Crystal  Space group  Case  Method  Calculated minimum vertical band gap [eV]  experiment
InAlN2  P3m1  +2.25% uniaxial strain along [1-100], other dimensions held  HSE06@PBE  1.984  Al0.5In0.5N (alloy, wurtzite, P63mc): optical gap 2.56 eV (film, sputtered on sapphire, degenerate n-type 10^20-10^21 cm-3, Burstein-Moss shifted)
PbSb2O6-type CaSb₂O₆  -  -  PBEsol  3.143  -
Zn₃HgS₂Se₂  Cm  -  r2SCAN  1.157  -
Sr₃SeTe₂  P6̄m2  -  HSE06  3.345  -
B₃N₂As  Cm  using the B₃N₂P cell parameters  LDA  1.374  -
HfGe₂TiO₈  Pmm2  uniaxially strained by +3% along [010]  GLLB-SC  4.127  -
Ca₃PBi  P6̄m2  using the Sr₃PBi cell parameters  r2SCAN  0.322  -
Sn₂SSe  -  nanosheet, uniaxial ΔL/L_0 = +3.2% along the in-plane direction orthogonal to a shortest lattice vector  PBE  1.263  -
MoS2  -  sheet, +2% biaxial strain in its plane  non-SCC DFTB+LJ (tight binding)  1.392  -
LiCl  P6₃mc  under biaxial strain of -0.8% in the (0001) plane  PBEsol  5.917  unstrained LiCl (NaCl structure, Fm-3m): band gap 9.4 eV
Ge3N4  I-43d  -  HSE06@PBE  3.360  -
Mg₂Cd₂SeTe₃  Fmm2  -  PBE  1.385  -